DFT results

formula & space group & method & remark & net spin moment [μB per atom] \\
\hline
Au1 Hf1 O5 Ti1 & Cmmm, no. 65 & r2SCAN+U & - & 0.00 \\
Br1 O6 Si3 & C2/m, no. 12 & r²SCAN & - & 0.00 \\
B1 Cr2 O10 P1 V2 & C2, no. 5 & r2SCANh & - & 0.00 \\
Cu1 Nb1 O3 & R3c, no. 161 & r2SCAN+U+rVV10 & - & 0.00 \\
N4 W1 Zr2 & P3̄c1, no. 165 & r²SCAN & - & 0.00 \\
B3 Bi1 Sc4 & Cmmm, no. 65 & r²SCAN & the magnetic order is undecided & 0.14 \\
InTa3N6 & Pbca & r²SCAN & - & 0.00 \\
Al2 Fe4 O9 & P3̄c1, no. 165 & HSE06 & - & 0.00 \\
Co1 F7 Sn1 & P1̄, no. 2 & r2SCAN+U+rVV10 & - & 0.00 \\
K1 Mo3 O8 Y1 & R3̄m, no. 166 & r2SCAN+rVV10 & - & 0.00 \\
Cd1 Ge1 N2 & P4₁2₁2, no. 92 & r2SCAN+rVV10 & - & 0.00 \\
Sr3ScInSb4 & C2/m & r²SCAN & - & 0.00 \\
C5 Co2 Cu1 Ti5 & P4/mmm, no. 123 & r²SCAN & - & 0.00 \\
InRhVO6 & Pm & r²SCAN & the magnetic order is undecided & 0.06 \\
O7 Ru2 Tb2 & Fd3̄m, no. 227 & r2SCAN+U & 4f moments left out; the magnetic order is undecided & 0.00 \\
WMo2O7 & P212121 & r2SCAN+rVV10 & the magnetic order is undecided & 0.00 \\
Al3 Ir1 Mo1 & P2₁3, no. 198 & r²SCAN & - & 0.00 \\
Cu1 Mo1 O6 Ti2 & Pmma, no. 51 & r2SCAN+U & the magnetic order is undecided & 0.00 \\
Bi2 Se3 & R3̄c, no. 167 & r2SCAN+D4 & - & 0.00 \\
Ag1 F5 O1 Te1 & C2/c, no. 15 & r²SCAN & - & 0.00 \\
Fe2 Mn1 V4 & I4/mmm, no. 139 & r²SCAN & - & 0.40 \\
Cu1 Ge3 Mg1 N5 & P2₁, no. 4 & r²SCAN & - & 0.00 \\
Cu2AgSn & Pmmn & r²SCAN & - & 0.00 \\
Ga2 Hf1 O3 & I4/mmm, no. 139 & r²SCAN & - & 0.00 \\
Al3CO2 & R-3m & r2SCAN+rVV10 & the magnetic order is undecided & 0.10 \\
Mn2 S4 Zr1 & P4₁22, no. 91 & r2SCAN+rVV10 & - & 0.00 \\
Al2 Ge2 O7 & P2/m, no. 10 & r²SCAN & - & 0.00 \\
Mo1 N4 Ti1 Zn2 & Pm, no. 6 & r²SCAN & - & 0.00 \\
Cu3 Ni2 Pd3 & P4mm, no. 99 & r²SCAN & the magnetic order is undecided & 0.00 \\
MnAl2O5 & Cc & HSE06 & the magnetic order is undecided & 0.38 \\
Al3 Mn2 & P4₁32, no. 213 & r²SCAN & - & 0.00 \\
Fe1 Ge1 Y1 & P4/nmm, no. 129 & r²SCAN & the magnetic order is undecided & 0.92 \\